ligand-exchange pathway from SiBr4 + AlCl3 to SiBr3Cl + AlBrCl2 in the gas phase
functional: ωB97X-D3(BJ)
distance between the newly bonded Si and Cl atoms in the first product: 2.02 angstrom
Mayer's bond order for the new silicon-chlorine bond in the first-listed product: 1.26
partial atomic charge (Hirshfeld) on Si in product 1: 0.28 e
r_Al–Br (new bond in product 2): 2.22 angstrom
second-product Mayer bond order for the newly created Al–Br bond: 1.27
net charge on Al in the second product from Hirshfeld population analysis: 0.51 e

transition state in the aqueous cleavage of the Si-Cl bond of Si(OSiH3)2(OH)-Cl (a cluster model of SiO2 with leftover Cl) by HF2⁻, 3 further explicit waters, etchant at 1 mol/L, direct path with no adduct; at this point: Si-F forms and Si-Cl breaks
functional: B3LYP-D4/C-PCM
Si–Cl distance to the leaving group: 2.182 angstrom
magnitude of the imaginary wavenumber: 163 cm^-1
Si-F distance (forming bond): 2.239 angstrom
angle θ between the incipient bond and the bond to the leaving group (LG): 177 deg

gaseous SiClBrI2, name: bromochlorodiiodosilane
functional: ωB97X-D3(BJ)
distance between Si and Cl: 2.028 angstrom
distance between Si and Br: 2.187 angstrom
central atom–ligand distance d(Si–I): 2.391 angstrom
angle Br-Si-Cl: 109 deg
angle Br-Si-I: 110 deg
angle Cl-Si-I: 109 deg

an intermediate of the gas-phase ligand exchange SiCl4 + AlH3 → SiHCl3 + AlH2Cl, singlet, with both the old and the new bonds
functional: ωB97X-D3(BJ)
distance between the Si and Cl atoms whose bond is broken in the reaction: 2.20 angstrom
Mayer bond order of the Si–Cl bond broken in the reaction: 0.80
distance between the Al and H atoms whose bond is broken in the reaction: 1.67 angstrom
Mayer bond order of the Al–H bond broken in the reaction: 0.46
d(Si–H) for the bond formed by the reaction: 1.68 angstrom
MBO(Si–H) for the bond formed during the reaction: 0.47

pre-reaction complex of the gas-phase ligand exchange TaCl5 + SiH3N(CH3)2 → Ta(N(CH3)2)Cl4 + SiH3Cl, singlet state
functional: ωB97X-D3(BJ)
d(Si–Cl) for the bond formed by the reaction: 3.10 angstrom
MBO(Si–Cl) for the bond formed during the reaction: 0.08

gas-phase insertion pathway from SiCl(CH3)3 + SiH2 to CH3Si(CH3)2SiH2Cl
functional: ωB97X-D3(BJ)
distance between the Si and Cl atoms of the reacting bond in the first reactant: 2.08 angstrom
Mayer bond order of the reacting Si-Cl bond in the first reactant: 1.09
Hirshfeld atomic charge on silicon in reactant 1: 0.39 e

TS(SiH3Cl + H → SiH3 + HCl, gas-phase abstraction), doublet pathway
functional: ωB97X-D3(BJ)
Si···Cl separation in the bond undergoing cleavage: 2.36 angstrom
bond order (Mayer) of the Si–Cl bond undergoing cleavage: 0.68
H-Cl distance (forming bond): 1.49 angstrom
Mayer bond order between the bond-forming H and Cl atoms: 0.54

TS of the addition reaction WOCl4(g) + SiH2Cl2(g) → W(SiH2ClO)Cl5(g), singlet pathway
functional: ωB97X-D3(BJ)
Si···Cl separation in the bond undergoing cleavage: 2.39 angstrom
bond order (Mayer) of the Si–Cl bond undergoing cleavage: 0.59
W-Cl distance (forming bond): 2.48 angstrom
Mayer bond order between the bond-forming W and Cl atoms: 0.61
Si-O distance (forming bond): 1.83 angstrom
Mayer bond order between the bond-forming Si and O atoms: 0.66

gas-phase reaction SiCl(CH3)3 + cyclo[NHSiH2NHSiH2] → Si(CH3)3(NHSiH2NHSiH2Cl), second reactant: a molecular model of a silazane ring of two Si; surface modeled: silicon nitride
functional: ωB97X-D3(BJ)
Si···Cl separation in the product after cleavage of this bond: 4.23 angstrom
Mayer bond index for the cleaved Si-Cl bond in the product: 0.00
new Si–N bond length in the product: 1.75 angstrom
Mayer bond order (MBO) of the newly formed Si–N bond in the product: 1.01
new Si–Cl bond length in the product: 2.07 angstrom
Mayer bond order (MBO) of the newly formed Si–Cl bond in the product: 1.09

activated complex through which IrCl3 and Si2H6 exchange ligands in the gas phase to form IrHCl2 and SiH3SiH2Cl, reaction path with spin multiplicity 3
functional: ωB97X-D3(BJ)
Si-Cl distance (forming bond): 2.69 angstrom
Mayer bond order between the bond-forming Si and Cl atoms: 0.38

the gas-phase ligand exchange MoOCl4 + SiH2Cl2 → MoH(O)Cl3 + SiHCl3
functional: ωB97X-D3(BJ)
r_Si–Cl (new bond in product 2): 2.03 angstrom
second-product Mayer bond order for the newly created Si–Cl bond: 1.22
net charge on Si in the second product from Hirshfeld population analysis: 0.35 e

gas-phase silylation TS for RhCl(CO)2 + Si2H6 → Rh(SiH3)(CO)2 + SiH3Cl, singlet pathway
functional: ωB97X-D3(BJ)
Si-Cl distance (forming bond): 2.24 angstrom
Mayer bond order between the bond-forming Si and Cl atoms: 0.73

SiCl3(CH2CH2CH3)···Si(OCH3)(OSiH3)3 reactant complex on the gas-phase pathway to SiCl2(OCH3)(CH2CH2CH3) + SiCl(OSiH3)3, singlet; second reactant: a molecular model of a methoxy group; surface modeled: silica
functional: ωB97X-D3(BJ)
d(Si–Cl) for the bond formed by the reaction: 3.78 angstrom
MBO(Si–Cl) for the bond formed during the reaction: 0.00

SiBr4 + HCl → SiBr3Cl + HBr (gas-phase protonolysis)
functional: ωB97X-D3(BJ)
distance between the newly bonded Si and Cl atoms in the first product: 2.02 angstrom
Mayer's bond order for the new silicon-chlorine bond in the first-listed product: 1.26
partial atomic charge (Hirshfeld) on Si in product 1: 0.28 e
r_H–Br (new bond in product 2): 1.42 angstrom
second-product Mayer bond order for the newly created H–Br bond: 0.99

precursor complex in the gas-phase ligand metathesis of WCl5 with SiH2I2 giving WCl4I and SiH2ClI, in the doublet electronic state
functional: ωB97X-D3(BJ)
d(Si–Cl) for the bond formed by the reaction: 3.25 angstrom
MBO(Si–Cl) for the bond formed during the reaction: 0.07

precursor complex in the gas-phase ligand metathesis of ZrCl4 with SiH(CH3)3 giving ZrHCl3 and SiCl(CH3)3, singlet state
functional: ωB97X-D3(BJ)
d(Si–Cl) for the bond formed by the reaction: 3.66 angstrom
MBO(Si–Cl) for the bond formed during the reaction: 0.00